Simulation summary

Li3AlF6 (space group Pna21) by r²SCAN => rms displacement along one axis at 298 K (Li) 0.122 Å, rms displacement along one axis at 298 K (Al) 0.077 Å, rms displacement along one axis at 298 K (F) 0.100 Å
orthorhombic BaSc2S4 (space group #62) by r²SCAN => rms displacement along one axis at 298 K (Ba) 0.089 Å, rms displacement along one axis at 298 K (Sc) 0.085 Å, rms displacement along one axis at 298 K (S) 0.086 Å
monoclinic Na2Cu(NO3)4 (space group #14) by r²SCAN => rms displacement along one axis at 298 K (Na) 0.165 Å, rms displacement along one axis at 298 K (Cu) 0.131 Å, rms displacement along one axis at 298 K (N) 0.140 Å, rms displacement along one axis at 298 K (O) 0.172 Å
cubic MnCoIrSi (space group #216) by r²SCAN => rms displacement along one axis at 298 K (Mn) 0.060 Å, rms displacement along one axis at 298 K (Co) 0.065 Å, rms displacement along one axis at 298 K (Ir) 0.058 Å, rms displacement along one axis at 298 K (Si) 0.067 Å